Calculated properties

PdIn (Pm-3m), +1.6% uniaxial strain along [110], other dimensions held
functional: SevenNet-l3i5 (machine-learned potential)
lowest Γ-point phonon frequency excluding acoustic modes (imaginary reported as negative): 109.7 cm-1

orthorhombic Zr₃WN₄ (#25)
functional: TM
density of states within about 0.2 eV of the Fermi energy: 0.390 states/eV per atom

AgPbBr3 (Pm), +1.2% biaxial strain in the (001) plane
functional: PBEsol
mean atomic volume: 36.0 A^3/atom

hexagonal Zr₂N₂Se (#194)
functional: PBEsol
lowest Γ-point phonon frequency excluding acoustic modes (imaginary reported as negative): 74.31 cm-1